Computed values

Calculations on the gas-phase dissociative ionization e⁻ + Hf(NiPr2)(OMe)3 → Hf(NiPr2)(OMe)2 + OCH3⁺ (rearranged) + 2 e⁻ with r2SCAN-D4//ωB97X-D3(BJ) (remark: not checked against measurements) yield a minimum energy thermochemically required for the reaction at 0 K of 12.34 eV.
Calculations on the gas-phase dissociative ionization e⁻ + Cu(nacnac)(PF3) → Cu(nacnac) + PF3⁺ + 2 e⁻ (nacnac: N,N'-dimethyl-2,4-pentanediiminato) with PBE0-D3(BJ)//ωB97X-D3(BJ) (remark: not checked against measurements) yield a minimum energy thermochemically required for the reaction at 0 K of 12.50 eV.
Calculations on the gas-phase dissociative electron attachment e⁻ + SiMe3(tBu) → SiMe3 + tBu⁻ with CCSD(T)//ωB97X-D3(BJ) (remark: not checked against measurements) yield a minimum energy thermochemically required for the reaction at 0 K of 3.61 eV.
Calculations on the gas-phase dissociative ionization e⁻ + NbCl4(OtBu) → NbCl3(OtBu)⁺ + Cl + 2 e⁻ with ωB97M-V//ωB97X-D3(BJ) (remark: not checked against measurements) yield a minimum energy thermochemically required for the reaction at 0 K of 9.96 eV.
Calculations on the gas-phase dissociative electron attachment e⁻ + Nb(O)H(OiPr)2 → NbH(OiPr)2 + O⁻ with B2GP-PLYP-D3(BJ)//ωB97X-D3(BJ) (remark: not checked against measurements) yield a minimum energy thermochemically required for the reaction at 0 K of 6.47 eV.
With r2SCAN-D4//ωB97X-D3(BJ), we obtain for the gas-phase dissociative ionization e⁻ + SiF3(hmds) → SiF2(hmds)⁺ (rearranged) + F + 2 e⁻ (hmds: bis(trimethylsilyl)amido) (remark: not checked against measurements) a minimum energy thermochemically required for the reaction at 0 K of 12.33 eV.
Calculations on the gas-phase dissociative ionization e⁻ + WHEt5 → WEt5 + H⁺ + 2 e⁻ with B2GP-PLYP-D3(BJ)//ωB97X-D3(BJ) (remark: not checked against measurements) yield a minimum energy thermochemically required for the reaction at 0 K of 15.68 eV.
Calculations on the gas-phase dissociative ionization e⁻ + Ir(NMe2)3 → Ir(NMe2)2 + NMe2⁺ (rearranged) + 2 e⁻ with r2SCAN-D4//ωB97X-D3(BJ) (remark: not checked against measurements) yield a minimum energy thermochemically required for the reaction at 0 K of 8.89 eV.